compound & space group & method & result \\
\hline
hexagonal Zn$_{3}$Sr$_{2}$Ba$_{2}$Si$_{5}$ & P-6m2 & DFT-r2SCAN & ω$_{p}$ 3.18 eV; RMS Fermi velocity 6.04 ×10⁵ m/s; ρ·λ 32.0 ×10⁻¹⁶ Ω m²; min. plasma freq. 0.12 eV; maximum plasma energy ħω_p 3.90 eV; ρλ product along the best axis 21.3 ×10⁻¹⁶ Ω m² \\
triclinic MoOCl$_{4}$ & P-1 & r2SCAN+rVV10 & V$_{zz}$ at the Mo nucleus 6.43 ×10²¹ V/m²; η$_{Q}$(Mo) 0.73; magnitude of the Mo quadrupole coupling constant 3.42 MHz; position of the highest-frequency peak in the molybdenum NQR spectrum 0.946 MHz; V$_{zz}$ at the O nucleus -2.88 ×10²¹ V/m²; η$_{Q}$(O) 0.47 \\
Cs2RbInCl4 & P2/m & r2SCAN+rVV10 & In–Cl nearest-neighbor distance 3.22 Å; Rb–Cl nearest-neighbor distance 3.26 Å; Cs–Cl nearest-neighbor distance 3.42 Å \\
monoclinic IrCuBiO$_{6}$ & Pc & DFT-r2SCAN & effective hole mass along a direction tilted 13° from the normal to the b–c plane 1.8 m0; hole band mass in a direction inclined at 13° to [001] 7.7 m0; b-axis hole effective mass 10 m0 \\
Sc3RhIn3Sn2 & P-62m & DFT-r2SCAN & interband imaginary permittivity ε″ at 3 eV 23; interband imaginary permittivity ε″ at 5 eV 8.3 \\
tetragonal Al$_{6}$CrZr & P4/mmm & DFT-r2SCAN & absorption cross section per unit volume of a small sphere in water from 400 to 700 nm 8.9 μm²/μm³; absorption cross section per unit volume of a small sphere in water from 700 to 1350 nm 4.8 μm²/μm³ \\
Ba2NiRh2 & Immm & DFT-r2SCAN & per-atom electron population of the occupied Ba(5p) states 5.9; mean energy of the filled barium 5p states measured from the Fermi level -13.63 eV; per-atom electron population of the occupied Ni(3d) states 8.9; mean energy of the filled nickel 3d states measured from the Fermi level -1.34 eV; per-atom electron population of the occupied Rh(4d) states 8.7; mean energy of the filled rhodium 4d states measured from the Fermi level -2.07 eV \\
monoclinic CrRbP$_{2}$O$_{7}$ & P2$_{1}$/c & r2SCAN+U & electron effective mass along b 2.0 m0; m$_{e}$* along a 4.7 m0 \\
monoclinic Pt$_{2}$Ca$_{2}$Sr$_{3}$ & C2/m & DFT-r2SCAN & ω$_{p}$ 2.05 eV; RMS Fermi velocity 4.12 ×10⁵ m/s; ρ·λ 52.2 ×10⁻¹⁶ Ω m²; min. plasma freq. 1.68 eV; maximum plasma energy ħω_p 2.37 eV; ρλ product along the best axis 44.4 ×10⁻¹⁶ Ω m² \\
orthorhombic PtFe$_{2}$ & Immm & DFT-r2SCAN & Fermi-level DOS projected onto Fe 3d orbitals (per eV per Fe atom) 0.55; Fermi-level DOS projected onto Pt 5d orbitals (per eV per Pt atom) 0.24 \\
monoclinic CoAsO$_{2}$Cl & P2$_{1}$/m & r2SCAN+U & net magnetic moment μ 0.0 μB/atom \\
hexagonal In$_{3}$Ag$_{2}$Sc$_{3}$ & P-62m & DFT-r2SCAN & unscreened plasma energy of the conduction electrons 3.99 eV; lowest principal unscreened plasma frequency 3.11 eV; lowest volume plasmon energy E$_{p}$ 12.31 eV; plasmonic figure of merit −ε′/ε″ at 633 nm 0.22; opaque-surface solar absorptance α$_{sol}$ 41 %; T$_{vis}$ of a 10 nm film 31 % \\